We ran rev-vdW-DF2 on α-SeSn in Pnma (applied [001]–[100] shear of +2.25%) and found that its effective mass of electrons is 0.15 m_0.
We ran MACE-MPA-0 (machine-learned potential) on MoRh3 in Pm-3m (in the NbRh3 lattice) and found that its bulk modulus B is 232 GPa.
We ran HSE06 on a two-dimensional structure of AgBr (in the AgI lattice) and found that its theoretical min. direct gap is 3.095 eV.
When GeO4Si in C2 ((001) biaxial strain, ε = +2.4%) is calculated with LDA, the theoretical energy gap is 4.35 eV.
When GeO8Si3 in C2/m ((001) biaxial strain, ε = +2.4%) is calculated with HSE06@PBE, the theoretical energy gap is 5.30 eV.
When Si4TaW in Cmmm (-1.5% strain applied along the [001] axis) is calculated with PBEsol, the longest Si–neighbour distance in the first coordination sphere is 2.675 Å and the avg. transverse strain εT is 0.197 %.
When stishovite (SiO2) in P42/mnm is calculated with RPBE (remark: doubtful: it includes the strain energy of another functional's geometry), the formation energy from the elements is -2.37 eV atom⁻¹. Experimentally, it has a formation enthalpy of -874.4 kJ/mol (stishovite, 298 K).
When L10 AlMn is calculated with PET-OMat-S (machine-learned potential), the formation energy from the elements is -0.30 eV atom⁻¹. As measured, AlMn (phase not stated) has a formation enthalpy of -43.4 kJ/mol.
We ran WC on Cl6CuKW in F-43m and found that its atomic volume is 23.1 Å3/atom.
When Ga3InN4 in Amm2 is calculated with GFN1-xTB (tight binding), the atomic volume is 13.8 Å3/atom.
When AuCsSe in Cmcm ((001) biaxial strain, ε = +2.25%) is calculated with r2SCAN, the directionally averaged hole effective mass (harmonic mean) is 0.894 m_0, the E(ε) − E(0) is 2.807 meV atom⁻¹ and the average in-plane stress (tensile positive) is 0.544 GPa.
We ran PBE on BaFeCoAs2 in I-4m2 (+2.4% biaxial strain in the (100) plane, other dimensions held) and found that its mean nearest-neighbor separation is 2.561 Å, its d_min(As–first shell) is 2.332 Å and its longest As–neighbour distance in the first coordination sphere is 2.355 Å.
When Sr4Ir3CrO12 in P-1 is calculated with PBE+U, the formation energy from the elements is -2.18 eV atom⁻¹.
When In2O8PV in Amm2 ((001) biaxial strain, ε = +1.2%) is calculated with PBEsol, the theoretical min. direct gap is 2.876 eV.
When O6Pb2TiZr in Pmm2 is calculated with r2SCAN, the theoretical min. direct gap is 3.039 eV.
We ran HSE06@PBE on Ca2O6SnZr in Fm-3m and found that its theoretical energy gap is 5.44 eV.